Relaxed structures from a DFT study of a Si vacancy near the interface of HfO2/SiO2 on Si(001)

They can include metastable forms and reference structures, such as a clean host or a free molecule. Learned potentials proposed many of the starting structures, and made any amorphous part.

A periodic cell (H4Hf33O130Si121, charge +2), relaxed in HSE06:
288
Lattice="10.8885 0 0 0 10.8885 0 1.0762 -0.3654 37.9438" pbc="T T T"
O 2.83 2.726 0.215
Si 4.014 3.841 0.29
O 8.296 8.116 0.271
Si 9.446 9.258 0.262
Si 1.569 1.722 0.419
Si 1.985 7.04 0.361
Si 4.082 9.393 0.43
Si 7.18 6.965 0.494
Si 7.486 1.791 0.572
Si 9.151 3.57 0.624
Si 2.8 0.05 1.632
Si 0.221 8.132 1.552
Si 8.462 0.01 1.72
Si 5.647 2.768 1.675
Si 3.004 5.455 1.724
Si 5.609 8.188 1.749
Si 8.276 5.375 1.813
Si 0.072 2.751 1.862
Si 4.233 1.373 2.993
Si 9.755 6.786 3
Si 1.499 9.524 3.001
Si 7.009 9.565 3.046
Si 1.531 4.151 3.066
Si 4.314 6.798 3.127
Si 9.754 1.287 3.199
Si 6.895 4.098 3.171
Si 5.603 0.02 4.387
Si 2.879 2.73 4.392
Si 8.319 2.697 4.444
Si 0.179 5.474 4.442
Si 2.885 8.185 4.386
Si 8.372 8.156 4.379
Si 5.608 5.465 4.544
Si 0.223 10.824 4.5
Si 1.547 1.364 5.81
Si 6.953 1.353 5.782
Si 4.216 4.069 5.796
Si 9.697 4.082 5.779
Si 1.533 6.84 5.768
Si 7.025 6.828 5.816
Si 4.251 9.541 5.76
Si 9.701 9.491 5.8
Si 8.327 -0.008 7.124
Si 5.603 2.721 7.131
Si 2.869 5.456 7.119
Si 5.635 8.204 7.146
Si 2.917 0.012 7.161
Si 11.018 2.704 7.168
Si 8.358 5.43 7.174
Si 11.062 8.149 7.159
Si 4.299 1.368 8.518
Si 6.961 4.049 8.506
Si 1.501 4.122 8.468
Si 4.23 6.821 8.456
Si 9.708 6.802 8.528
Si 1.526 9.531 8.486
Si 7.008 9.554 8.523
Si 9.608 1.353 8.55
Si 11.018 -0.025 9.832
Si 2.903 2.755 9.804
Si 5.656 5.484 9.823
Si 2.9 8.168 9.838
Si 5.652 0.024 9.905
Si 11.038 5.416 9.876
Si 8.348 8.176 9.878
Si 8.184 2.671 9.987
Si 1.539 1.365 11.067
Si 4.101 4.327 11.071
Si 9.639 4.048 11.194
Si 1.525 6.814 11.171
Si 6.972 6.824 11.222
Si 4.323 9.496 11.168
Si 9.679 9.537 11.26
Si 6.82 1.306 11.536
Si 3.014 0.109 12.352
Si 11.052 2.649 12.42
Si 8.299 5.426 12.545
Si 5.683 8.195 12.621
Si 11.092 8.163 12.577
Si 2.914 5.571 12.651
Si 8.335 -0.076 12.777
Si 4.57 1.369 13.659
Si 1.536 4.019 13.69
Si 1.706 9.589 13.68
Si 9.844 1.302 13.936
Si 9.734 6.767 13.91
Si 4.253 6.974 14.04
Si 7.022 4.121 14.056
Si 7.024 9.416 14.189
Si 2.819 2.547 14.94
Si 0.687 0.189 15.113
Si 10.94 5.142 15.063
Si 5.143 10.469 15.148
Si 8.742 2.89 15.201
Si 3.308 8.843 15.201
O 1.883 1.278 15.338
Si 5.764 5.75 15.324
Si 8.247 7.756 15.461
O 9.81 4.065 15.614
O 7.115 6.592 15.655
H 0.826 5.787 16.138
O 3.12 3.29 16.338
H 5.38 0.108 16.519
O 8.18 2.135 16.512
O 11.322 10.356 16.548
O 5.071 5.435 16.736
O 2.549 8.72 16.658
O 8.896 8.02 16.93
Si 1.333 9.4 17.537
O 6.512 3.587 17.777
Si 2.611 3.334 17.898
Si 7.869 2.725 18.007
O 1.097 3.957 17.993
O 10.103 5.903 17.963
Si 5.326 4.63 18.126
O 11.238 8.261 18.101
Si 9.823 7.483 18.181
O 9.252 3.477 18.422
O 2.66 1.841 18.469
O 3.847 4.141 18.591
Si 10.543 4.475 18.63
O 1.988 10.236 18.736
O 7.414 1.561 18.989
O 5.953 5.539 19.288
Si 2.092 0.767 19.534
O 9.066 7.748 19.597
O 0.596 1.289 19.889
O 6.68 10.098 19.965
O 10.757 4.697 20.189
Si 7.543 0.566 20.258
O 9.149 0.304 20.374
Si 6.407 5.196 20.817
O 2.983 0.639 20.853
Si 10.401 1.053 21.046
O 7.851 4.538 21.052
Si 9.229 8.003 21.207
Hf 6.013 8.829 21.316
O 5.299 4.177 21.445
O 6.408 6.68 21.48
O 10.399 8.96 21.562
O 7.114 1.207 21.658
O 3.275 5.782 21.662
Hf 9.739 4.482 21.828
O 4.167 8.249 21.831
O 10.043 2.434 21.882
O 9.337 6.588 22.039
O 7.888 8.581 22.015
O 1.578 7.724 22.138
O 2.877 3.173 22.178
Si 3.907 4.396 22.206
O 11.028 0.29 22.325
Si 3.041 7.216 22.357
O 5.42 10.291 22.585
Hf 3.167 1.066 22.792
O 11.298 4.826 23.137
Hf 0.717 9.252 23.115
Hf 7.602 6.667 23.321
O 2.608 9.984 23.263
Hf 6.598 0.869 23.551
O 4.915 1.969 23.585
O 1.595 1.839 23.706
O 6.492 5.047 23.819
O 3.855 4.636 23.854
O 8.875 4.887 23.922
Hf 10.449 1.562 23.952
O 8.421 2.011 24.006
O 3.375 7.25 24.029
O 5.901 7.647 24.016
Hf 4.452 9.228 24.137
Hf 1.86 3.85 24.177
O 11.479 7.847 24.646
Hf 10.442 6.051 24.73
O 10.658 10.632 24.73
O 8.748 7.46 24.776
O 6.23 10.178 24.904
Hf 7.515 3.636 25.016
Hf 5.061 5.953 24.986
O 3.723 0.356 25.057
O 11.019 3.088 25.253
O 1.393 5.506 25.45
O 6.593 1.702 25.539
Hf 4.555 2.218 25.721
O 2.726 3.025 25.888
O 5.6 4.037 25.921
Hf 2.169 7.338 26.009
O 3.721 8.798 26.026
O 6.71 6.295 26.323
O 3.769 6.053 26.503
O 8.623 9.785 26.519
O 9.799 6.012 26.602
Hf 6.841 -0.23 26.769
Hf 8.315 7.601 26.782
Hf 10.54 10.45 26.786
O 1.468 0.795 26.858
O 7.996 3.775 26.911
O 1.291 9.139 26.869
Hf 3.028 10.493 26.913
O 9.94 1.479 27.042
Hf 0.943 2.731 27.159
O 4.7 0.914 27.349
O 6.526 8.836 27.57
Hf 6.519 4.939 27.894
O 9.987 7.946 28.02
O 1.946 6.914 28.061
O 7.269 1.155 28.192
O 10.394 3.931 28.207
O 2.251 3.797 28.32
Hf 8.88 2.515 28.382
O 4.918 3.689 28.453
Hf 3.384 5.483 28.487
O 8.035 6.191 28.543
Hf 9.966 5.875 28.744
O 5.224 6.41 28.846
O 2.779 9.731 28.87
O 10.631 10.343 28.866
Hf 0.842 8.528 28.973
Hf 5.601 1.897 29.203
O 0.925 1.883 29.364
O 7.301 3.482 29.412
Hf 5.778 8.347 29.395
O 5.405 10.494 29.646
O 3.737 1.523 29.908
O 11.07 6.955 30.117
Hf 2.359 2.984 30.204
O 9.268 1.882 30.273
O 2.9 5.123 30.375
O 7.383 8.228 30.388
Hf 3.611 10.379 30.521
Hf 10.895 0.499 30.581
O 9.544 4.654 30.775
O 4.423 8.497 30.907
O 0.915 9.374 30.882
O 5.863 2.499 31.254
Hf 7.932 3.251 31.397
O 1.947 0.863 31.611
O 1.074 3.704 31.672
Si 10.593 4.507 31.981
Si 7.72 8.424 31.951
O 3.52 3.406 32.064
O 7.079 4.927 32.107
Hf 11.165 7.876 32.129
O 9.179 7.864 32.214
O 9.889 0.105 32.283
O 2.407 7.23 32.267
O 7.47 9.967 32.337
Hf 2.526 5.205 32.45
Si 4.832 2.609 32.514
O 11.25 5.828 32.621
O 7.833 1.727 32.656
O 3.22 9.856 32.708
O 6.518 7.601 32.772
Si 8.423 0.261 32.93
O 4.247 1.141 32.907
Si 2.743 0.487 32.996
O 4.738 5.967 32.958
Hf 4.067 7.971 32.957
O 9.8 3.603 33.108
Si 6.385 5.953 33.102
O 5.423 3.315 33.866
O 11.194 8.707 33.945
O 1.92 0.791 34.32
O 2.438 5.218 34.422
O 7.187 5.849 34.526
O 8.278 0.077 34.56
Si 9.994 3.443 34.754
O 3.429 7.634 34.832
O 11.513 2.889 35.133
O 8.81 2.51 35.301
O 9.63 4.906 35.33
O 9.266 7.457 35.287
O 3.487 2.52 35.383
Si 5.108 2.784 35.379
Si 2.454 6.47 35.429
Si 10.761 8.13 35.367
O 6.208 1.577 35.538
Si 1.953 1.949 35.454
Si 8.482 6.057 35.482
Si 7.819 1.249 35.559
O 11.844 7.001 35.77
O 5.423 3.776 36.65
O 10.787 9.208 36.629
O 1.856 1.248 36.924
O 2.877 5.894 36.907
O 7.851 5.998 36.989
O 8.133 0.788 37.079
H 5.805 9.602 37.168
H 10.721 3.642 37.25
O 4.065 7.9 37.935

A periodic cell (H4Hf33O130Si121, charge -2), relaxed in HSE06:
288
Lattice="10.8885 0 0 0 10.8885 0 1.0762 -0.3654 37.9438" pbc="T T T"
O 2.821 2.743 0.131
O 8.285 8.135 0.183
Si 4.002 3.861 0.312
Si 9.432 9.283 0.285
Si 1.569 1.745 0.445
Si 1.972 7.075 0.404
Si 7.171 6.998 0.517
Si 4.06 9.412 0.461
Si 7.469 1.82 0.613
Si 9.134 3.596 0.65
Si 0.204 8.167 1.575
Si 8.445 0.034 1.738
Si 2.788 0.075 1.659
Si 5.629 2.802 1.696
Si 2.995 5.479 1.736
Si 8.268 5.416 1.828
Si 5.598 8.215 1.766
Si 0.069 2.782 1.871
Si 4.219 1.407 3.026
Si 9.738 6.827 3.037
Si 1.48 9.56 3.038
Si 1.522 4.181 3.094
Si 6.989 9.6 3.077
Si 9.741 1.32 3.216
Si 6.881 4.142 3.193
Si 4.305 6.822 3.152
Si 5.586 0.057 4.421
Si 2.869 2.765 4.425
Si 2.874 8.214 4.408
Si 8.356 8.205 4.412
Si 0.201 -0.021 4.535
Si 8.304 2.736 4.464
Si 0.172 5.513 4.464
Si 5.606 5.508 4.58
Si 1.528 1.407 5.848
Si 6.939 1.396 5.819
Si 4.217 4.101 5.832
Si 9.684 4.126 5.803
Si 1.525 6.874 5.802
Si 9.673 9.545 5.849
Si 4.232 9.573 5.795
Si 7.008 6.898 5.862
Si 2.87 5.497 7.144
Si 2.898 0.047 7.189
Si 8.3 0.044 7.188
Si 10.994 2.749 7.204
Si 5.597 2.756 7.183
Si 8.351 5.491 7.189
Si 11.048 8.192 7.184
Si 5.623 8.278 7.21
Si 1.514 4.14 8.49
Si 6.984 4.114 8.527
Si 4.248 6.844 8.496
Si 1.501 9.568 8.531
Si 4.282 1.371 8.557
Si 9.557 1.44 8.613
Si 9.694 6.862 8.568
Si 6.933 9.686 8.634
Si 2.931 2.813 9.813
Si 5.596 5.459 9.844
Si 10.971 0.025 9.859
Si 11.071 5.47 9.878
Si 2.912 8.204 9.857
Si 8.306 8.246 9.905
Si 5.696 0.256 10.092
Si 8.092 2.713 10.07
Si 1.558 1.383 11.06
Si 9.66 4.087 11.145
Si 4.508 3.889 11.219
Si 1.597 6.798 11.206
Si 6.968 6.81 11.212
Si 4.35 9.55 11.155
Si 9.569 9.656 11.319
Si 6.351 1.99 12.041
Si 2.971 0.067 12.383
Si 11.044 2.657 12.399
Si 3.072 5.395 12.516
Si 8.35 5.444 12.538
Si 11.066 8.194 12.528
Si 5.67 8.184 12.614
Si 8.129 0.159 12.78
Si 1.591 3.993 13.65
Si 4.531 1.26 13.7
Si 1.691 9.534 13.692
Si 7.067 3.877 13.768
Si 9.833 1.31 13.942
Si 9.765 6.786 13.879
Si 4.303 6.813 13.999
Si 7.009 9.444 14.177
Si 2.811 2.454 14.9
Si 11.013 5.169 15.009
Si 0.668 0.165 15.09
Si 8.803 3.016 15.119
Si 5.954 5.563 15.144
Si 3.301 8.674 15.156
Si 5.054 10.338 15.169
Si 8.246 7.747 15.404
O 1.806 1.281 15.458
O 9.92 4.107 15.685
O 7.149 6.565 15.653
H 0.898 5.827 16.091
O 3.138 3.25 16.308
O 8.166 2.29 16.462
O 11.289 10.307 16.549
H 5.247 -0.094 16.582
O 5.282 5.177 16.605
O 2.504 8.593 16.647
O 8.874 8.006 16.939
Si 1.327 9.346 17.471
Si 2.649 3.334 17.831
Si 7.939 2.685 17.987
O 1.136 3.951 18.015
O 10.107 5.9 18.004
O 6.527 3.454 18.128
Si 5.37 4.575 18.071
Si 9.814 7.485 18.143
O 11.222 8.27 18.173
O 2.694 1.866 18.499
O 9.3 3.44 18.499
O 3.864 4.166 18.551
Si 10.578 4.462 18.584
O 2.016 10.204 18.681
O 7.651 1.385 18.892
O 5.922 5.581 19.246
Si 2.096 0.731 19.445
O 9.072 7.727 19.619
O 0.588 1.229 19.844
O 6.719 10.044 19.96
Si 7.596 0.511 20.219
O 10.792 4.684 20.179
O 9.167 0.192 20.534
Si 6.39 5.173 20.738
O 2.956 0.603 20.815
Si 10.448 1.004 21.035
O 7.842 4.544 21.057
Si 9.231 7.962 21.204
Hf 6.029 8.759 21.249
O 5.296 4.153 21.411
O 6.377 6.63 21.48
O 7.078 1.213 21.579
O 3.269 5.763 21.662
O 10.358 8.934 21.664
Hf 9.751 4.451 21.75
O 10.076 2.39 21.878
O 4.183 8.229 21.896
O 7.868 8.508 22.016
O 2.857 3.16 22.148
O 9.358 6.549 22.059
O 1.586 7.711 22.147
Si 3.907 4.368 22.168
O 11.15 0.285 22.314
Si 3.042 7.188 22.366
O 5.483 10.219 22.548
Hf 3.127 1.046 22.712
O 11.285 4.791 23.13
Hf 0.735 9.241 23.126
Hf 7.592 6.597 23.284
O 2.643 9.968 23.266
Hf 6.597 0.845 23.466
O 4.89 1.903 23.529
O 1.615 1.836 23.724
O 3.864 4.587 23.831
O 6.48 4.985 23.824
Hf 10.465 1.555 23.917
O 8.866 4.853 23.938
O 8.428 1.973 23.979
O 3.366 7.201 24.04
O 5.902 7.582 24.038
Hf 4.481 9.185 24.098
Hf 1.862 3.839 24.16
Hf 10.433 6.034 24.695
O 11.476 7.835 24.655
O 10.661 10.627 24.718
O 8.728 7.425 24.755
O 6.236 10.159 24.872
Hf 7.519 3.598 25.003
Hf 5.056 5.908 24.983
O 3.728 0.33 25.084
O 11.017 3.06 25.249
O 1.383 5.488 25.434
O 6.581 1.68 25.487
Hf 4.542 2.179 25.672
O 2.728 3.017 25.886
O 5.599 4.003 25.938
Hf 2.171 7.318 26
O 3.721 8.773 26.007
O 6.702 6.279 26.33
O 3.763 6.021 26.501
O 8.629 9.767 26.498
O 9.8 6.006 26.582
Hf 6.853 -0.23 26.723
Hf 8.318 7.576 26.753
Hf 10.548 10.436 26.775
O 1.476 0.777 26.858
O 7.996 3.757 26.903
O 1.3 9.129 26.865
Hf 3.042 10.471 26.901
O 9.943 1.459 27.045
Hf 0.952 2.715 27.148
O 4.705 0.925 27.343
O 6.508 8.858 27.555
Hf 6.521 4.924 27.889
O 9.991 7.938 28.001
O 1.954 6.907 28.056
O 7.267 1.154 28.163
O 10.397 3.922 28.189
O 2.247 3.794 28.315
Hf 8.884 2.506 28.376
O 4.915 3.712 28.486
Hf 3.396 5.473 28.493
O 8.042 6.179 28.531
Hf 9.974 5.868 28.73
O 5.228 6.423 28.84
O 2.792 9.721 28.875
O 10.633 10.333 28.858
Hf 0.844 8.517 28.97
Hf 5.599 1.89 29.196
O 0.924 1.878 29.358
O 7.307 3.471 29.404
Hf 5.769 8.362 29.383
O 5.412 10.521 29.66
O 3.728 1.528 29.89
O 11.074 6.945 30.098
Hf 2.354 2.988 30.203
O 9.272 1.874 30.26
O 2.891 5.121 30.372
O 7.377 8.24 30.369
Hf 3.612 10.391 30.529
Hf 10.895 0.492 30.578
O 9.55 4.652 30.753
O 4.426 8.512 30.898
O 0.904 9.367 30.878
O 5.853 2.509 31.243
Hf 7.93 3.254 31.399
O 1.942 0.858 31.6
O 1.066 3.697 31.668
Si 7.72 8.418 31.937
Si 10.586 4.506 31.974
O 3.514 3.403 32.056
O 7.073 4.932 32.089
O 9.179 7.849 32.171
Hf 11.167 7.879 32.15
O 9.885 0.109 32.275
O 2.406 7.228 32.254
O 7.481 9.958 32.333
Si 4.83 2.61 32.516
Hf 2.523 5.201 32.469
O 7.822 1.713 32.615
O 11.25 5.826 32.607
O 3.205 9.854 32.698
O 6.518 7.597 32.751
Si 8.42 0.261 32.938
O 4.244 1.127 32.86
O 4.737 5.97 32.944
Si 2.734 0.488 32.997
Hf 4.06 7.969 32.969
O 9.775 3.611 33.087
Si 6.386 5.95 33.103
O 5.419 3.315 33.856
O 11.161 8.731 33.931
O 1.91 0.796 34.309
O 2.449 5.24 34.42
O 7.184 5.853 34.514
O 8.264 0.093 34.556
Si 9.981 3.453 34.756
O 3.417 7.643 34.811
O 11.504 2.893 35.085
O 8.779 2.522 35.246
O 9.248 7.471 35.238
O 3.474 2.531 35.319
O 9.62 4.926 35.294
Si 5.097 2.797 35.395
Si 10.736 8.156 35.377
O 6.191 1.576 35.504
Si 1.945 1.954 35.465
Si 8.472 6.075 35.501
Si 2.442 6.486 35.455
Si 7.804 1.261 35.581
O 11.819 7.005 35.699
O 5.416 3.794 36.635
O 10.786 9.225 36.617
O 1.853 1.26 36.914
O 2.849 5.933 36.917
O 7.841 6.019 36.985
O 8.133 0.829 37.08
H 10.657 3.625 37.239
H 5.774 9.624 37.187
O 4.053 7.921 37.906

A periodic cell (H4Hf33O130Si121, charge -1, net moment 1 μB), relaxed in HSE06:
288
Lattice="10.8885 0 0 0 10.8885 0 1.0762 -0.3654 37.9438" pbc="T T T"
O 2.799 2.718 0.161
O 8.263 8.109 0.213
Si 3.982 3.834 0.316
Si 9.415 9.253 0.287
Si 1.545 1.717 0.44
Si 1.95 7.041 0.397
Si 7.15 6.967 0.514
Si 4.043 9.383 0.461
Si 7.448 1.784 0.609
Si 9.11 3.561 0.653
Si 0.181 8.129 1.573
Si 2.762 0.043 1.653
Si 8.423 -0.002 1.74
Si 5.604 2.762 1.692
Si 2.966 5.446 1.74
Si 8.24 5.379 1.828
Si 5.574 8.178 1.767
Si 10.931 2.744 1.873
Si 4.189 1.371 3.021
Si 9.714 6.786 3.032
Si 1.459 9.521 3.029
Si 1.491 4.146 3.094
Si 6.967 9.558 3.076
Si 9.718 1.281 3.217
Si 6.854 4.096 3.186
Si 4.278 6.788 3.151
Si 5.558 0.019 4.407
Si 2.833 2.724 4.423
Si 2.846 8.178 4.405
Si 8.328 8.153 4.409
Si 8.277 2.695 4.459
Si 0.139 5.471 4.466
Si 0.18 10.822 4.527
Si 5.569 5.452 4.567
Si 6.909 1.354 5.806
Si 4.176 4.058 5.829
Si 9.646 4.082 5.804
Si 1.498 6.833 5.796
Si 6.977 6.822 5.847
Si 4.207 9.543 5.782
Si 9.654 9.494 5.832
Si 1.492 1.366 5.85
Si 2.827 5.447 7.145
Si 2.876 0.015 7.186
Si 8.276 -0.006 7.155
Si 5.567 2.714 7.17
Si 10.949 2.707 7.206
Si 8.311 5.427 7.207
Si 11.02 8.144 7.176
Si 5.58 8.2 7.161
Si 1.465 4.095 8.497
Si 4.208 6.802 8.48
Si 1.478 9.53 8.506
Si 6.95 9.547 8.545
Si 4.256 1.357 8.558
Si 9.515 1.373 8.607
Si 6.915 4.058 8.556
Si 9.675 6.799 8.558
Si 10.963 -0.012 9.835
Si 2.892 2.788 9.829
Si 2.848 8.143 9.836
Si 5.625 0.014 9.94
Si 11 5.402 9.899
Si 5.582 5.473 9.856
Si 8.306 8.176 9.899
Si 8.069 2.668 10.086
Si 1.515 1.36 11.047
Si 9.58 4.063 11.233
Si 4.237 4.151 11.218
Si 1.492 6.802 11.205
Si 6.962 6.787 11.239
Si 4.279 9.457 11.156
Si 9.617 9.573 11.281
Si 6.601 1.333 11.687
Si 2.956 0.063 12.335
Si 11.042 2.657 12.405
Si 8.26 5.414 12.637
Si 2.948 5.557 12.592
Si 5.67 8.179 12.615
Si 11.038 8.177 12.563
Si 8.287 0.001 12.784
Si 4.615 1.326 13.471
Si 1.557 4.031 13.653
Si 1.678 9.552 13.669
Si 6.906 3.962 13.909
Si 9.717 6.782 13.904
Si 9.827 1.368 13.962
Si 4.31 6.883 14.049
Si 7.032 9.436 14.169
Si 2.886 2.528 14.827
Si 10.974 5.171 15.031
Si 5.097 10.454 15.048
Si 0.708 0.215 15.066
Si 8.716 3.059 15.138
Si 3.331 8.78 15.134
O 1.944 1.271 15.285
Si 5.959 5.675 15.255
Si 8.26 7.801 15.459
O 9.89 4.104 15.688
O 7.076 6.747 15.8
H 0.89 5.834 16.085
O 3.172 3.256 16.272
H 5.271 0.134 16.419
O 8.189 2.251 16.477
O 2.582 8.706 16.634
O 0.491 10.41 16.552
O 5.196 5.323 16.669
O 8.951 8.087 16.941
Si 1.388 9.416 17.48
Si 2.659 3.343 17.804
Si 7.935 2.726 17.984
O 6.537 3.53 18.008
O 1.144 3.965 17.97
O 10.153 5.942 17.988
Si 5.358 4.624 18.089
Si 9.877 7.529 18.148
O 11.289 8.309 18.131
O 2.694 1.867 18.445
O 9.298 3.491 18.469
O 3.862 4.16 18.549
Si 10.594 4.49 18.574
O 2.051 10.233 18.718
O 7.598 1.477 18.935
O 5.922 5.584 19.28
Si 2.126 0.774 19.464
O 9.132 7.768 19.61
O 0.622 1.277 19.856
O 6.735 10.084 19.964
Si 7.608 0.552 20.234
O 10.811 4.697 20.164
O 9.192 0.245 20.485
O 3.001 0.666 20.819
Si 6.407 5.193 20.772
Si 10.465 1.042 21.034
O 7.863 4.565 21.061
Si 9.258 7.995 21.205
Hf 6.047 8.798 21.262
O 5.316 4.169 21.438
O 6.399 6.66 21.49
O 7.117 1.229 21.612
O 3.294 5.79 21.666
O 10.383 8.971 21.658
Hf 9.776 4.483 21.756
O 10.088 2.424 21.88
O 4.201 8.257 21.89
O 7.893 8.541 22.007
O 9.377 6.578 22.05
O 1.604 7.737 22.146
O 2.872 3.19 22.166
Si 3.924 4.396 22.187
O 11.153 0.313 22.313
Si 3.062 7.217 22.367
O 5.497 10.252 22.559
Hf 3.153 1.077 22.733
O 11.306 4.819 23.131
Hf 0.754 9.268 23.129
Hf 7.613 6.629 23.291
O 2.658 9.997 23.261
Hf 6.616 0.869 23.494
O 4.912 1.936 23.547
O 1.628 1.858 23.728
O 3.878 4.62 23.845
O 6.5 5.018 23.83
Hf 10.479 1.578 23.922
O 8.885 4.88 23.932
O 8.444 2 23.992
O 3.385 7.233 24.041
O 5.922 7.614 24.041
Hf 4.494 9.213 24.107
Hf 1.878 3.863 24.169
Hf 10.45 6.057 24.704
O 11.495 7.857 24.655
O 10.677 10.649 24.719
O 8.749 7.45 24.762
O 6.25 10.18 24.885
Hf 7.537 3.626 25.009
Hf 5.076 5.939 24.989
O 3.741 0.355 25.085
O 11.03 3.086 25.252
O 1.399 5.511 25.441
O 6.6 1.703 25.505
Hf 4.56 2.206 25.689
O 2.742 3.037 25.892
O 5.617 4.029 25.939
Hf 2.186 7.34 26.005
O 3.736 8.797 26.013
O 6.718 6.299 26.336
O 3.779 6.045 26.506
O 8.644 9.784 26.505
O 9.812 6.02 26.587
Hf 6.867 -0.217 26.739
Hf 8.331 7.595 26.762
Hf 10.562 10.456 26.776
O 1.487 0.796 26.86
O 8.01 3.775 26.911
O 1.311 9.146 26.869
Hf 3.054 10.493 26.907
O 9.954 1.478 27.047
Hf 0.96 2.733 27.15
O 4.717 0.939 27.35
O 6.527 8.866 27.564
Hf 6.531 4.938 27.892
O 10.001 7.949 28.01
O 1.963 6.921 28.061
O 7.28 1.165 28.175
O 10.408 3.936 28.198
O 2.256 3.805 28.32
Hf 8.894 2.52 28.382
O 4.924 3.718 28.48
Hf 3.402 5.486 28.492
O 8.052 6.19 28.538
Hf 9.982 5.88 28.734
O 5.235 6.43 28.845
O 2.799 9.735 28.879
O 10.643 10.346 28.859
Hf 0.853 8.53 28.973
Hf 5.607 1.902 29.2
O 0.929 1.889 29.363
O 7.311 3.481 29.41
Hf 5.777 8.368 29.387
O 5.419 10.524 29.661
O 3.738 1.537 29.897
O 11.081 6.956 30.107
Hf 2.361 2.995 30.204
O 9.277 1.884 30.268
O 2.9 5.129 30.374
O 7.381 8.236 30.377
Hf 3.622 10.398 30.531
Hf 10.899 0.501 30.58
O 9.551 4.658 30.764
O 4.433 8.517 30.906
O 0.907 9.376 30.883
O 5.859 2.513 31.251
Hf 7.935 3.258 31.402
O 1.947 0.864 31.603
O 1.071 3.706 31.671
Si 7.721 8.421 31.943
Si 10.59 4.511 31.981
O 3.517 3.409 32.06
O 7.074 4.933 32.096
Hf 11.167 7.884 32.147
O 9.179 7.854 32.186
O 9.888 0.11 32.277
O 2.407 7.235 32.26
O 7.479 9.963 32.331
Si 4.831 2.614 32.519
Hf 2.526 5.208 32.462
O 7.828 1.72 32.628
O 11.251 5.832 32.615
O 3.209 9.858 32.706
O 6.52 7.601 32.762
Si 8.422 0.262 32.934
O 4.245 1.134 32.874
O 4.736 5.973 32.947
Si 2.736 0.491 32.998
Hf 4.061 7.975 32.97
O 9.784 3.61 33.096
Si 6.383 5.954 33.103
O 5.414 3.315 33.867
O 11.162 8.724 33.942
O 1.906 0.793 34.31
O 2.446 5.229 34.42
O 7.178 5.848 34.519
O 8.265 0.085 34.555
Si 9.98 3.446 34.759
O 3.418 7.635 34.821
O 11.501 2.889 35.104
O 3.471 2.518 35.343
O 8.784 2.512 35.264
O 9.615 4.914 35.312
O 9.245 7.459 35.257
Si 5.093 2.786 35.396
Si 2.441 6.474 35.449
Si 10.735 8.141 35.379
O 6.191 1.571 35.514
Si 1.939 1.946 35.465
Si 8.465 6.062 35.5
Si 7.803 1.251 35.575
O 11.821 6.997 35.718
O 10.772 9.203 36.633
O 5.403 3.773 36.653
O 1.838 1.242 36.915
O 2.843 5.906 36.914
O 7.827 5.998 36.987
O 8.124 0.802 37.078
H 5.763 9.594 37.193
H 10.645 3.598 37.251
O 4.03 7.894 37.925
